Computed values

Task: estimate the r2SCAN result for GdSb₂O₄I in P4/mmm.
Answer: volume per atom 17.6 Å^3/atom

Task: estimate the r2SCAN result for ZrNb₅C₅ in C2/m.
Answer: volume per atom 12.4 Å^3/atom